Simulation summary

Calculations on a C atom (bonded to 3 H and C; one of 2 alike) of intact adsorbed Mg(EtCp)2 on α-cristobalite SiO2(101) slab with single (Q3) silanols at a coverage of 4.9 nm⁻² (at a coverage of 0.61/nm²) with r2SCAN ΔSCF on r2SCAN+rVV10 geometries (remark: not checked against measurements) yield a core-level C 1s binding-energy shift (relative to C bonded to 3 H and C in gaseous Mg(EtCp)2, a mean over 2 such atoms) of -0.83 eV, an initial-state part of the C 1s shift (relative to C bonded to 3 H and C in gaseous Mg(EtCp)2, a mean over 2 such atoms) of -0.26 eV and a final-state (screening) part of the C 1s shift (relative to C bonded to 3 H and C in gaseous Mg(EtCp)2, a mean over 2 such atoms) of -0.57 eV.